First-principles data

Within DFT (r2SCAN), an O atom occupying a C lattice site in 4H-silicon carbide (on the hexagonal site of C, net spin 0 μB at charge +2 and 1 μB at charge +1) (remark: such barriers missed their lab check, and real ones can be far lower) is found to have an E<sub>b</sub>,p (classical, CC diagram, q = +1 before capture) of 1.04 eV and a Marcus barrier height for hole trapping at the defect with charge +1 of 0.66 eV.
Interstitial Al in Al<sub>6</sub>Re (No. 63) was studied in PBEsol + transition-state theory with r2SCAN vibrations (remark: the same calculation in r2SCAN missed its lab check on diffusion in compounds), where its log10 of the defect diffusion coefficient along the c axis in cm²/s at 300 °C equals -5.3.
Within ωB97M-V without VV10//ωB97X-D3(BJ), gaseous SeCl(OEt) (name: chloro(ethoxo)selenium) (remark: not checked against measurements) is found to have a static electronic polarizability (α<sub>xx</sub> + α<sub>yy</sub> + α<sub>zz</sub>)/3 of 11.0 Å^3.
Within PBEsol ΔSCF on r2SCAN+rVV10 geometries, a surface Al atom (bonded to 3 O, and to O of the adsorbate; 0.5 Å above the adsorbate-free surface's top heavy atom) beside reacted acetylacetone (enol) (split into C5H7O2 (on Al) and H (on O)) on clean α-Al<sub>2</sub>O<sub>3</sub>(0001) surface (coverage 0.73 per nm²) (remark: its calibration, in a metal, may not carry over; other products may be lower) is found to have a binding energy E<sub>b</sub> of the aluminum 2p3/2 level with respect to the vacuum level of the surface without adsorbates (calibrated to one measured line) of 79.05 eV.
cation-anion co-doped HfO<sub>2</sub> (Sc on 12.5% of metal sites, F on 6.25% of anion sites) in the antipolar orthorhombic Pbca phase (stress-free, one quasi-random Hf28Sc4O60F4 cell) was studied in DFT (PBEsol) (remark: not checked against measurements), where its pseudocubic lattice parameter, shortest axis equals 4.991 Å, its intermediate pseudocubic lattice parameter equals 5.058 Å and its longest edge of the pseudocubic cell equals 5.212 Å.
Within rev-vdW-DF2, the reaction Mo(N(CH3)2)* → Mo* + N(CH3)2* on Si-terminated hexagonal MoSi2(10-11) (remark: this method puts whole depositions too far uphill) is found to have a ΔE of reaction with adsorbates at infinite separation of 0.43 eV.
Within ωB97M-V/SMD//B3LYP-D4 with no outer waters, aqueous [Al(C7H4O3)(H2O)4]⁺ (octahedral, singlet, ligand bound by 1 carboxyl O and 1 phenolic O; ligand, in any protonation state: salicylate) is found to have a Wiberg bond order from Al to the ligand's phenolic O of 0.49, a WBI of the Al–O bond to the ligand's carboxyl group of 0.46, a lowest Al–O(H2O) WBI of 0.34 and a highest Wiberg bond index (WBI) between Al and a coordinated water molecule of 0.35.
Within rev-vdW-DF2//r2SCAN+rVV10, H2O adsorbed on a full inhibitor layer of chlorotrimethylsilane (bound by SiMe3Cl → SiC3H9* + Cl*; 2.0 per nm²) on bare W(110) (1.48 nm² cell) (remark: r2SCAN+rVV10 missed its lab check on layers' densities and losses; includes a rearrangement of the surface) is found to have an adsorption energy for molecular (undissociated) adsorption, negative if favorable of -0.50 eV.